r2SCAN-D4/SMD//B3LYP-D4 predicts that NH3-mediated Ga–As bond hydrolysis in Ga(OH)2(H2O)–AsH2 (GaAs cluster model) in water (3 additional explicit water molecules, 1 M etchant, hydrolysis) (remark: this method missed its lab check; in ωB97M-V/SMD it lies below a neighboring minimum, so is no barrier from that side; includes the metal's uptake of water; the metal may hold too few waters) has a Gibbs energy of the second transition state relative to the separated reactants (Ga-As breaks, 25 °C) of 27.1 kJ/mol. ωB97M-V/C-PCM//B3LYP-D4 gives Ga(OH)2(H2O)–PH2 + H3O⁺(aq) (Ga–P acid hydrolysis, GaP cluster model) (1 further explicit water, etchant at 1 mol/L, hydrolysis) (remark: this method missed its lab check; in ωB97M-V/SMD it lies below a neighboring minimum, so is no barrier from that side; includes the metal's uptake of water; the metal may hold too few waters; with so few waters the separated reactants lie too high, so the etchant seems too reactive) a Gibbs energy of the second transition state relative to the separated reactants (Ga-P breaks, 25 °C) of -16.0 kJ/mol. r2SCAN-D4/SMD//B3LYP-D4 predicts that the oxidation of the In–P bond in In(OH)2(H2O)-PH2 (a cluster model of InP) by aqueous H2O2 in the presence of H3O⁺ (3 extra explicit H2O, preassociated etchant at 1 mol/L, multistep oxidation) (remark: this method missed its lab check; no saddle was found, so a constrained structure stands in for it; includes the metal's uptake of water; the metal may hold too few waters) has a Gibbs energy of the second transition state relative to the separated reactants (In-O forms, 25 °C) of -335.7 kJ/mol. r2SCAN-D4/SMD//B3LYP-D4 gives the aqueous cleavage of the Si-O bond of Si(OH)2-O in the ring Si(OH)2O(SiH2O) (a cluster model of strained SiO2) by water (pure water, 3 explicit water molecules added, via the associative pathway) (remark: this method missed its lab check; in ωB97M-V/SMD it lies below a neighboring minimum, so is no barrier from that side) a Gibbs energy of the second transition state relative to the separated reactants (H transfer, 25 °C) of -1.0 kJ/mol.